DFT results

Mn-Pd-Al compound MnPd2Al (space group P4/mmm) / vdW-DF2 (remark: not the ground state) / net magnetic moment: 1.02 μB/atom
Nb-Co-Ir-Ni compound Nb2CoIrNi8 (space group P-4m2), uniaxial ε_[100] = +1.6%, ε_⊥ = 0 / DFT (PBEsol) / net magnetic moment: 0.25 μB/atom